Calculated properties

We ran PBEsol on Ta$_{2}$Cd [Fmmm] and found that its density is 14.36 g/cm³, its mean distance to the nearest neighbour is 2.818 Å, its lattice constant a is 3.488 Å, its lattice constant b is 4.473 Å, its lattice constant c is 14.06 Å and its mean distance from the Cd site to its 12 nearest neighbours is 3.035 Å.